First-principles data

We ran DD-PBE0 on HSE06 geometries on Ba on Hf's site next to a vacancy of O in monoclinic HfO2 (space group P21/c) (charge -3, spin 1/2, on the O site with 3 Hf at a mean 2.08 Å, about C1 symmetry, nucleus: O with 4 Hf at 2.13 to 2.23 Å, 5.32 Å from the atom with the most spin) and found that its isotropic hyperfine parameter a for ¹⁷O is -8.68 MHz, its ¹⁷O dipolar hyperfine coupling T (A∥ = a_iso + 2T) is -0.80 MHz, its C_Q(¹⁷O) is -1.09 MHz and its N↑ − N↓ in the atom's Voronoi cell is 0.004 electrons. When Zn on Al's site next to a vacancy of Al in α-Al2O3 (space group R-3c) (charge -1, spin 3/2, about C1 symmetry, nucleus: O with 2 Al at 1.85 to 1.91 Å and 1 Zn at 2.14 Å, 3.12 Å from the atom with the most spin) is calculated with r2SCAN on HSE06 geometries (remark: the ground state is unsure; in a test radical the isotropic part was over 25% off the all-electron value), the isotropic hyperfine parameter a for ¹⁷O is -29.3 MHz and the ¹⁷O dipolar hyperfine coupling T (A∥ = a_iso + 2T) is -33.3 MHz.